Computed values

Crystal, Space group, Method, Remark, Formation energy [eV atom⁻¹]
Sc2YLaO6, "Pmn21, #31", DFT (PBEsol), -, -3.61
La4CaN4, "I4/m, #87", SG4, doubtful: it includes the strain energy of another functional's geometry, -1.14
BaSrCu6O8, Immm, HSE06 hybrid DFT, doubtful: it includes the strain energy of another functional's geometry, -1.27
AlGa2Te4, "I-42m, #121", r2SCAN meta-GGA, doubtful: it relaxed to a cell whose proportions differ from the given one's by over 8%, -0.37
RhPt4, I4/m, SOGGA, doubtful: it includes the strain energy of another functional's geometry, 0.00
Sn3Ba8GeP8, "P1, #1", r2SCAN meta-GGA, -, -1.01
Zn2CdMgSi2O8, "Pm, #6", DFT (PBEsol), -, -2.12
In3IrCa3Ge2, "P-62m, #189", r2SCAN meta-GGA, -, -0.63
Bi4CuAu5, "I4, #79", HSE06 hybrid DFT, doubtful: it includes the strain energy of another functional's geometry, 0.02
NaCl-type erbium monosulfide, -, DFT (PBEsol), not the ground state, -2.28
Hf3S4Te2, "C2/m, #12", r²SCAN+D3(BJ), -, -1.56
Ba3SiCl2, "Immm, #71", r2SCAN meta-GGA, -, -1.69
GaAl3Y2La2, "P-4m2, #115", DFT (PBEsol), -, -0.44
Pt3GeBi5, P31m, AM05, doubtful: it includes the strain energy of another functional's geometry, -0.14
MgSr4Ba5, "P4/mmm, #123", vdW-DF3-opt1, doubtful: it includes the strain energy of another functional's geometry, 0.02
PdPt6Fe7, "P4/mmm, #123", DFT-LDA, doubtful: it includes the strain energy of another functional's geometry, -0.14
In4Pd, "P4/nbm, #125", r²SCAN-L, doubtful: it includes the strain energy of another functional's geometry, -0.21
Ga2InMg9, "P4/mmm, #123", HSE06 hybrid DFT, -, -0.08
MnCr5, "Cmmm, #65", mBEEF, doubtful: it includes the strain energy of another functional's geometry, 0.32
Ti4C2O, "C2/m, #12", BEEF-vdW, doubtful: it includes the strain energy of another functional's geometry, -1.28
SnAgLu, "P63mc, #186", DFT (PBEsol), -, -0.57
Cu8Te3SeS4, "P1, #1", HSE06 hybrid DFT, doubtful: it includes the strain energy of another functional's geometry, -0.12
Y2AuZn, Fm-3m, DFT-LDA, doubtful: it includes the strain energy of another functional's geometry, -0.60
Cu8Au, "I4/mmm, #139", PET-OMAD-S (machine-learned potential), -, -0.01
Pt6RhCo2Sc3, "C2/m, #12", HSE06 hybrid DFT, doubtful, -1.11
Zn3CdGe2Pb2As8, "C2, #5", DFT (PBEsol), -, -0.03
ScLaSe3, P21/m, DFT (PBEsol), -, -1.79
Cu2RhTi2Al, I4/mmm, DFT (PBEsol), -, -0.44
RuWV, "P4/nmm, #129", optB88-vdW, doubtful: it includes the strain energy of another functional's geometry, -0.10
MgZrSb, P4/nmm, r²SCAN+rVV10, -, -0.65
RuMo2Nb3, "Cmmm, #65", GAM, doubtful: it includes the strain energy of another functional's geometry, -0.20
EuBa3H4Cl4, "I4mm, #107", DFT (PBEsol), -, -1.64